Computed values

Formula, Case, Method, Remark, Result
amorphous In2O3, "In atom (bonded to 5 O; 3.03 Å from the defect) at an O vacancy (charge +2; the missing O was bonded to 3 In; nearest metals In at 2.3 Å, In at 2.3 Å, In at 2.6 Å, In at 3.0 Å and In at 3.5 Å)", LAK on r²SCAN geometries, "such values missed their lab check, which had only other elements; a learned potential made the glass; includes a lasting rearrangement of the glass", ¹¹⁵In NMR quadrupolar coupling parameter C_Q 198 MHz
amorphous In-Ga-Zn oxide (In:Ga:Zn = 3:1:1), "In atom (bonded to 6 O; to 5 O without the defect; 2.63 Å from the defect) at interstitial H (charge -1; as a hydroxyl; nearest metals In at 2.6 Å, Zn at 2.8 Å, In at 2.8 Å, In at 2.9 Å and In at 3.0 Å)", DFT-r2SCAN, "such values missed their lab check, which had only other elements; a learned potential made the glass; it may ionize in a larger cell; metals trap two of the electrons, and in HSE06 such forms are almost never as stable as charge +1; includes a lasting rearrangement of the glass", ¹¹⁵In NMR quadrupolar coupling parameter C_Q -247 MHz; quadrupole asymmetry parameter η 0.65
amorphous In-Zn-O with In:Zn = 2:1, "In atom (bonded to 6 O; 2.87 Å from the defect) at interstitial H (charge -1; as a hydroxyl; nearest metals Zn at 2.4 Å, Zn at 2.7 Å, Zn at 2.7 Å, In at 2.8 Å and In at 2.9 Å)", DFT-r2SCAN, "such values missed their lab check, which had only other elements; a learned potential made the glass; it may ionize in a larger cell; metals trap two of the electrons, and in HSE06 such forms are almost never as stable as charge +1; includes a lasting rearrangement of the glass", ¹¹⁵In NMR quadrupolar coupling parameter C_Q 100 MHz; quadrupole asymmetry parameter η 0.75
amorphous In-Zn oxide (In:Zn = 5:1), "In atom (bonded to 6 O; 2.62 Å from the defect) at interstitial H (charge +1; as a hydroxyl; nearest metals In at 2.6 Å, In at 2.6 Å, In at 2.6 Å, In at 2.8 Å and Zn at 2.8 Å)", LAK on r²SCAN geometries, "such values missed their lab check, which had only other elements; a learned potential made the glass; includes a lasting rearrangement of the glass", ¹¹⁵In NMR quadrupolar coupling parameter C_Q -180 MHz